First-principles data

At the DFT-r2SCAN level, CrIrO4 (Cmmm, no. 65) shows an absorption length at 30.4 nm (TDDFT) of 13.7 nm, an absorption length at 58.4 nm (TDDFT) of 6.2 nm, a R(30.4 nm) from TDDFT of 1.43 % and a R(58.4 nm) from TDDFT of 13.4 %.